First-principles data

Task: estimate the revM06 result for C5H8Se3 (C2/c, no. 15) (keeping the C5H8Te3 lattice).
Answer: theoretical VBM–CBM gap 4.37 eV

Task: estimate the AM05 result for RbBaTeF (P4/nmm, no. 129).
Answer: theoretical VBM–CBM gap 1.91 eV

Q: What does PBEsol give for TiAg (Imma, no. 74)?
A: The theoretical VBM–CBM gap is 0.00 eV.

In experiments on ScPd (CsCl type, Pm-3m), the band gap is 0 eV (a metal, no gap).
Q: What does HSE12s give for ScPd (Cmmm, no. 65)?
A: The theoretical VBM–CBM gap is 0.00 eV.

Task: estimate the r2SCAN+rVV10 result for YIrIn (C2/m).
Answer: theoretical VBM–CBM gap 0.00 eV

Task: estimate the HSE06 result for Pb4Cd2TeSSe4 (C2, no. 5) (biaxially strained by -1.6% in the (100) plane).
Answer: theoretical VBM–CBM gap 0.64 eV

Q: What does vdW-DF give for CdSnSeTe (P63mc, no. 186)?
A: The theoretical VBM–CBM gap is 0.47 eV.

Task: estimate the mBEEF result for TaAs (Cmcm, no. 63).
Answer: theoretical VBM–CBM gap 0.00 eV